Calculated properties

compound	case	method	remark	mean H nearest-neighbour bond length [Å]	length of the shortest bond to hydrogen [Å]	longest bond distance from H to its first coordination shell [Å]	H off-center displacement [Å]	average nearest-neighbor distance of the replaced atom in the undoped crystal [Å]	mean Δa/a<sub>0</sub> (free cell) [%]
Zn2SnO4 (P4122) with H on 1.56% of the O sites (7.7×10²⁰ cm⁻³)	periodic array of neutral dopants, site beside 3 Zn and 1 Sn, at the undoped r2SCAN lattice, site symmetry 1	r2SCAN	not checked against measurements	2.200	1.939	2.547	0.28	2.042	0.140